Computed values

formula & symmetry & method & remark & energy relative to the composition-weighted average of Li$_{3}$LaCS and Li$_{3}$LaCSe in their P3m1 forms [meV atom⁻¹] \\
\hline
ordered Li$_{3}$LaCSe$_{0.5}$S$_{0.5}$ & Cm & RPBE & doubtful: it includes the strain energy of another functional's geometry & 2.564 \\